Computed values

Compound	Symmetry	System	measured	Method	Remark	Result
Ti₄C₂Te₃Se	Amm2	-	-	optB88-vdW	-	energy of mixing from Ti2CTe2 and Ti2CSe2 in the I4/mmm structure -5.011 meV/atom
Ta₄N₄SeS₃	I4mm	-	-	PET-OMat-S (machine-learned potential)	-	shear modulus (Hill average) 82.46 GPa; Young's modulus (Hill average) 216.6 GPa; highest zone-centre vibration of the computed cell 737.6 cm⁻¹; energy of mixing from TaNS and TaNSe in the P4/nmm structure 8.369 meV/atom; Poisson's ratio (Hill average) 0.313; longitudinal speed of sound in a polycrystal 5.512 km/s
Cu₂Al₃	P-3m1	(0001) surface plane, 10.1 Å film	-	PBEsol	-	work function 4.30 eV
Ga₂SeS	P3m1	freestanding sheet, 4 layers	-	HSE06	-	ionization potential 5.81 eV
chalcopyrite CuGaSe₂	I-42d	-	a = 5.604, c = 11.089 Å (chalcopyrite), density 5.56 g/cm³ (chalcopyrite)	PBEsol	-	lattice constant a 5.575 Å; lattice constant c 11.08 Å; density 5.617 g/cm³; mean distance to the nearest neighbour 2.397 Å; shortest distance between two atoms 2.385 Å
CoSnO₃	R-3	-	-	rev-vdW-DF2	doubtful	density of states within about 0.4 eV of the Fermi level 0.536 states/eV per atom; spin polarisation near the Fermi level -97.41 %
ZrSiC₂	R3m	(11-20) surface plane, 6.6 Å film	-	r2SCAN	-	electron affinity 2.69 eV
Bi₂InSbS₂Te₄	Pm	-	-	optB88-vdW	doubtful: it includes the strain energy of another functional's geometry	energy of formation -0.31 eV per atom
cubic BaSnO₃	-	neutral Ba-site vacancy, 35-atom cell, from the pure elements	-	PET-OMat-S (machine-learned potential)	-	defect formation energy 8.51 eV
GaAlP₂	-	thin film exposing the (11-20) face, about 8 Å thick ({110} on the underlying cubic axes)	-	PBEsol	-	ionization potential 5.58 eV
ZrTiSn2S8	P2	sheet, 2 layers	-	GLLB-SC	-	calculated band gap 1.68 eV
LiAg	-	thin film exposing the (001) face, about 9 Å thick	-	PBE	-	lattice constant a 4.732 Å; lattice constant b 4.732 Å; mean distance to the nearest neighbour 2.777 Å; height between the outermost atoms 7.713 Å
GaTe	-	neutral Te vacancy in a sheet, 36-atom cell	-	r²SCAN+rVV10	-	calculated widest gap near the Fermi level 0.665 eV; calculated gap between filled and empty levels 0.665 eV
Sr₃ZrTi₂O₉	P-3m1	-	-	PBEsol	-	mean electron mass 0.57 electron masses
TaZrS4	P2/m	neutral Ta vacancy, 24-atom cell	-	r²SCAN+D3(BJ)	-	density of states within about 0.4 eV of the Fermi level 0.224 states/eV per atom
3R graphite (C)	-	substitutional N dopant, 6.25% N	undoped C (diamond, Fd-3m): band gap 5.5 eV (300 K)	rev-vdW-DF2	doubtful	calculated widest gap near the Fermi level 0.232 eV
MoGeSi	I4mm	(110) surface plane, 6.9 Å film	-	LDA	-	calculated band gap 0.00 eV
SbAsF₆	Pm	Ge dopant on an As site, 1 in 4	-	LDA	-	net spin moment of the cell 1 μB; largest spin moment on one atom 0.372 μB
WMoS2Se2	Pm	-	-	PBE+D3(BJ)	-	bulk modulus 61 GPa
LiMgN	Pnma	neutral Li vacancy, 24-atom cell, from the pure elements	-	r2SCAN	doubtful: it includes the strain energy of another functional's geometry	defect formation energy 2.15 eV
LaFeSi	P4/nmm	neutral interstitial La, 24-atom cell, from the pure elements	-	PBEsol	doubtful	defect formation energy 2.51 eV
hexagonal La₂O₃	P-3m1	(11-20) surface plane, 3.9 Å film	-	HSE06@PBE	-	ionization potential 5.12 eV
InGaSe₂	P3m1	Zn dopant on a Ga site (site 1 of 2), 1 in 8	-	r²SCAN+D3(BJ)	-	lattice constant a 3.900 Å; lattice constant c 16.14 Å; mean distance from the doped site to its 4 nearest neighbours 2.502 Å; change in volume per atom -1.226 %
Ta₂O₅	Pmmn	(010) surface plane, 13.0 Å film	Ta2O5 (phase not stated): electron affinity 3.3 eV	HSE06@PBE	-	electron affinity 4.02 eV